[r²SCAN on HSE06 geometries] GaN, (Hᵢ + Fe_{Ga}) complex, charge 0, spin 2, about Cs symmetry, nucleus: Ga with 4 N at 1.92 to 1.96 Å, 3.25 Å from the atom with the most spin, mean of 2 alike: ⁶⁹Ga quadrupole coupling constant = -4.99 MHz, N↑ − N↓ in the atom's Voronoi cell = 0.012 electrons